HSE06 on r2SCAN geometries run on amorphous InGaZnO4 of low density (5.24 g/cm³), O atom (bonded to 4 In; 3.95 Å from the defect) at an O vacancy (charge 0; the missing O was bonded to 2 In and 2 Zn; nearest metals In at 1.7 Å, Zn at 1.9 Å, In at 2.1 Å, Zn at 2.1 Å and Ga at 3.4 Å) (remark: such values missed their lab check; a learned potential made the glass) finished: ¹⁷O quadrupolar coupling constant C_Q = -2.38 MHz